Task: estimate the DD-r²SCAN + one-dimensional multiphonon theory with HSE06 coupling result for the (N_Si–Ge_Si) defect complex in Si (net spin 1 μB at charge 0 and 0 μB at charge -1) (remark: from an extrapolated curve; other routes probably dominate; such values missed their lab check badly, and real capture can be far faster).
Answer: hole capture cross section by direct multiphonon emission at 300 K for the defect in charge state -1 1.1e-17 cm²

Task: estimate the DD-r²SCAN + one-dimensional multiphonon theory with HSE06 coupling result for Mg_Hf in ferroelectric orthorhombic HfO2 (net spin 0 μB at charge 0 and 1 μB at charge -1) (remark: one charge is never the lowest (negative U); the carrier changes its orbital on the way; one vibration describes it poorly; other routes probably dominate; such values missed their lab check badly, and real capture can be far faster).
Answer: hole capture cross section by direct multiphonon emission at 300 K for the defect in charge state -1 1.8e-20 cm²

Q: What does HISS + one-dimensional multiphonon theory with HSE06 coupling give for Ga_Sn in rutile SnO2 (net spin 2 μB at charge +1 and 1 μB at charge 0, in a metastable form at charge 0) (remark: such values missed their lab check badly, and real capture can be far faster)?
A: The hole capture cross section by direct multiphonon emission at 300 K for the defect in charge state 0 is 8.6e-15 cm².

Task: estimate the r²SCAN + one-dimensional multiphonon theory with HSE06 coupling result for Pt_i in As1 Ga1 (net spin 1 μB at charge +1 and 0 μB at charge 0) (remark: from an extrapolated curve; near or past the s-wave limit, so it only shows fast capture; such values missed their lab check badly, and real capture can be far faster).
Answer: hole capture cross section by direct multiphonon emission at 300 K for the defect in charge state 0 2.2e-13 cm²

Q: What does DD-r²SCAN + one-dimensional multiphonon theory with HSE06 coupling give for Mg on Ga's site next to a vacancy of N in wurtzite GaN (P63mc) (net spin 1 μB at charge +1 and 0 μB at charge 0) (remark: one charge is never the lowest (negative U); from an extrapolated curve; such values missed their lab check badly, and real capture can be far faster)?
A: The hole capture cross section by direct multiphonon emission at 300 K for the defect in charge state 0 is 3.7e-15 cm².

Task: estimate the HISS + one-dimensional multiphonon theory with HSE06 coupling result for Ta_Al in α-Al2O3 (net spin 1 μB at charge +1 and 2 μB at charge 0) (remark: other routes probably dominate; depends on where the coupling is taken; such values missed their lab check badly, and real capture can be far faster).
Answer: direct multiphonon electron capture cross-section at 300 K, charge state +1 2.7e-20 cm²

Task: estimate the HSE06 + one-dimensional multiphonon theory result for V_O in rutile TiO2 (P42/mnm, No. 136) (net spin 1 μB at charge +1 and 2 μB at charge 0) (remark: depends on the cell's size; from an extrapolated curve; other routes probably dominate; such values missed their lab check badly, and real capture can be far faster).
Answer: direct multiphonon electron capture cross-section at 300 K, charge state +1 2e-16 cm², direct multiphonon electron capture cross-section at 150 K, charge state +1 6.8e-17 cm², direct multiphonon electron capture cross-section at 450 K, charge state +1 3.6e-16 cm², direct multiphonon electron capture coefficient at 300 K for the defect in charge state +1 2.4e-09 cm³/s and activation energy of the electron capture cross-section near 300 K, charge state +1 0.04 eV

Task: estimate the HISS + one-dimensional multiphonon theory with HSE06 coupling result for the (H_i–As_Si) defect complex in 4H-SiC (on the quasi-cubic site of Si, net spin 1 μB at charge +1 and 0 μB at charge 0, in a metastable form at charge +1) (remark: one charge is never the lowest (negative U); such values missed their lab check badly, and real capture can be far faster).
Answer: hole capture cross section by direct multiphonon emission at 300 K for the defect in charge state 0 1.6e-16 cm²

Task: estimate the HSE06 + one-dimensional multiphonon theory result for a vacancy of Si next to interstitial H in β-Si3N4 (P63/m) (net spin 0 μB at charge +1 and 1 μB at charge 0, in a metastable form at charge 0) (remark: the same atoms are lower as another defect; such values missed their lab check badly, and real capture can be far faster).
Answer: hole capture cross section by direct multiphonon emission at 300 K for the defect in charge state 0 5.2e-16 cm², hole capture cross section by direct multiphonon emission at 150 K for the defect in charge state 0 7.3e-16 cm², hole capture cross section by direct multiphonon emission at 450 K for the defect in charge state 0 4.2e-16 cm², hole capture coefficient Cp at 300 K by direct multiphonon capture, initial charge state 0 6e-09 cm³/s and local Arrhenius activation energy of the cross-section for capturing a hole at charge 0, near 300 K -0.01 eV